Calculations on La2SbN [#62] with r2SCAN+rVV10 yield a modulus of rigidity of 22.5 GPa, a Young's modulus E of 57.7 GPa, a Poisson's ratio ν of 0.28, a mass per unit volume of 6.26 g/cm^3, a hydrostatic bulk modulus of 37.4 GPa and a universal elastic anisotropy (A_U) of 4.7.

Calculations on WInBa2O6 [#139] with r2SCAN+U yield a ΔE to next VB (same spin) of 2.09 eV.

Calculations on RuCa2P4 [#14] with r2SCAN yield a single-crystal elastic constant C44 of 65.5 GPa, a single-crystal elastic constant C55 of 36.1 GPa, a single-crystal elastic constant C66 of 37.9 GPa, a single-crystal elastic constant C15 of 2.9 GPa, a single-crystal elastic constant C25 of -3.9 GPa and a single-crystal elastic constant C35 of -0.7 GPa.

Calculations on Ti5VP6O24 [#1] with r2SCAN+U yield an oxygen 2p occupation number per atom of 5.0 and a centre of gravity of the occupied O 2p states with respect to the top of the valence band of -5.62 eV.

With r2SCAN, we obtain for the Mössbauer signal from 119Sn nuclei in SnCuCa [#44] an average isomer shift relative to CaSnO3 or SnO2 of 1.83 mm/s.

With r2SCAN, we obtain for Ir3Co3V2 [#47] a modulus of rigidity of 161 GPa, a Young's modulus E of 396 GPa, a Poisson's ratio ν of 0.23, a mass per unit volume of 14.2 g/cm^3, a hydrostatic bulk modulus of 244 GPa and a universal elastic anisotropy (A_U) of 0.54.

Calculations on Pt4NiFe [#65] with r2SCAN yield an interband contribution to ε_2 at 3 eV of 13 and an interband contribution to ε_2 at 5 eV of 6.1.

With r2SCAN, we obtain for RhLi2Ge2 [#166] a reflectance at a wavelength of 450 nm of 49 %, a reflectance at a wavelength of 550 nm of 50 %, a reflectance at a wavelength of 633 nm of 57 % and a reflectance at a wavelength of 650 nm of 57 %.